Computed values

Compound  Space group  Theory  Result
Cu2LiPS4  I-42m, #121  DFT-r2SCAN  r2SCAN Boltzmann-transport lattice thermal conductivity κ_l along the best-conducting direction at room temperature 5.36 W/m-K
B2HfO6Sr (01-12)  R-3, #148  DFT-r2SCAN  surface energy γ 0.8 J m⁻²